Calculated properties

formula	system	functional	minimum interatomic distance between Zr of the adsorbed molecule and H of the inhibitor layer [Å]	height of the precursor's Zr relative to the undisturbed layer's topmost non-H atom [Å]	net Bader charge on the adsorbed molecule [e]
bare copper(111)	tetrakis(dimethylamido)zirconium adsorbed on a full inhibitor layer of acetylacetone (enol) (bound by Hacac → C5H7O2* + ½ H2; 2.7 per nm²), 1.48 nm² of surface per supercell	r2SCAN+rVV10	3.17	4.1	0.00